According to r²SCAN ΔSCF, the vacancy-Zn pair (Vac_N–Zn_Al) in wurtzite aluminum nitride (space group P6_3mc) (charge +2, atom: Zn with 3 N at 1.93 to 1.94 Å, part of the defect) (remark: such values missed their lab check, which had only other elements) has a Zn 2p XPS chemical shift vs. Zn on the Al site (q = -1) of 2.30 eV, an initial-state term of ΔE_B(Zn 2p) (reference: Zn on the Al site, defect charge -1) of 2.47 eV and a final-state component of the Zn 2p CLS (vs. Zn_Al with q = -1) of -0.17 eV.
At the rev-vdW-DF2 level, CH3I adsorbed on Al-terminated D023-ZrAl3(110) shows a ΔE_ZPE,ads of 0.01 eV, a Bader charge on the adsorbate (net) of -0.05 e, a ΔWF on adsorption, 1.47 nm² per adsorbate of -0.40 eV and a highest-frequency harmonic mode of the adsorbate of 3111 cm^-1.
According to binary-encounter-Bethe (BEB) theory on G0W0 levels//ωB97X-D3(BJ), gaseous ScPhCl2 (name: dichloro(phenyl)scandium) (remark: not checked against measurements) has a maximum total electron-impact ionization cross section of 24.2 Å² and an electron energy at which the ionization cross section peaks of 70 eV.
According to ωB97M-V//r²SCAN+rVV10, the reaction Al* + F* + Hhfac(g) → Al(hfac)* + HF(g) at a top Al atom (originally bonded to 6 F) on 6-fold site of α-AlF3(01-12) (1.92 nm² surface cell) (remark: not checked against measurements) has a ligand uptake energy (negative = exothermic) of -1.20 eV.